Simulation summary

r2SCAN with HSE06 band edges predicts that an Y2Au/SiGe (110) stack (remark: this method failed its lab check) has an electron barrier of 0.53 eV and a hole barrier of 0.50 eV. r2SCAN+rVV10 with HSE06 band edges gives R-3c LaAlO3 (10-11) contacted by I4/mcm CoSn2 (110) (remark: this method failed a lab check: a barrier's change between two metals on one substrate) an electron barrier of 1.39 eV and a hole barrier of 3.85 eV. r2SCAN+rVV10 with HSE06 band edges gives I-42d ZnGeAs2 (110) contacted by Cmcm Pd3Te2 (010) (remark: this method failed a lab check: a barrier's change between two metals on one substrate) an electron barrier of 0.68 eV and a hole barrier of 0.34 eV. r2SCAN+rVV10 with HSE06 band edges predicts that Fm-3m CeO2 (110) contacted by Pnnm NiSb2 (010) (remark: this method failed a lab check: a barrier's change between two metals on one substrate) has an electron barrier of 0.75 eV and a hole barrier of 2.73 eV. r2SCAN with HSE06 band edges predicts that a Sr/InGaAs2 (001) stack (remark: this method failed a lab check: a barrier's change between two contacts on one III–V crystal; this method failed a lab check: a barrier's change between two nitrides or other such compounds on Si or Ge) has an electron barrier of -0.67 eV and a hole barrier of 1.19 eV. r2SCAN+rVV10 with HSE06 band edges gives Pt(001) on BeO(10−10) (wurtzite structure) an electron barrier of 6.04 eV. r2SCAN+rVV10 with HSE06 band edges predicts that F-43m ZnS (110) contacted by I4/mmm ZrAl3 (001) (remark: this method failed a lab check: a barrier's change between two metals on one substrate) has an electron barrier of 1.22 eV and a hole barrier of 2.18 eV. r2SCAN+rVV10 with HSE06 band edges predicts that Pcca BiGaO3 (001) contacted by Pm-3m PdCu3 (100) (remark: this method failed a lab check: a barrier's change between two metals on one substrate) has an electron barrier of 0.42 eV and a hole barrier of 2.52 eV.